Computed values

- jacobsite (MnFe$_{2}$O$_{4}$): B3LYP polycrystalline shear modulus G 67.8 GPa, orientation-averaged Young's modulus 179 GPa, Poisson coefficient ν in the isotropic approximation 0.318, C$_{11}$ 224 GPa, C$_{12}$ 134 GPa, C$_{13}$ 134 GPa
- CuSe3Br in Pmna: r2SCAN+D4 polycrystalline shear modulus G 12.4 GPa, orientation-averaged Young's modulus 31.7 GPa, Poisson coefficient ν in the isotropic approximation 0.276, C$_{11}$ 78.9 GPa, C$_{12}$ 12.9 GPa, C$_{13}$ 23.4 GPa
- chalcopyrite ZnSnP$_{2}$ in I-42d: HSE06+D3 polycrystalline shear modulus G 44.1 GPa, orientation-averaged Young's modulus 112 GPa, Poisson coefficient ν in the isotropic approximation 0.268, C$_{11}$ 118 GPa, C$_{12}$ 60.6 GPa, C$_{13}$ 61.1 GPa
- Bi12SiO20 in I23: r2SCANh polycrystalline shear modulus G 30.6 GPa, orientation-averaged Young's modulus 79.4 GPa, Poisson coefficient ν in the isotropic approximation 0.295, C$_{11}$ 133 GPa, C$_{12}$ 30.7 GPa, C$_{13}$ 30.7 GPa; vs experimental value: shear modulus 33 GPa, Young's modulus 84 GPa, Poisson's ratio 0.28, C11 129 GPa (sillenite), C12 30.2 GPa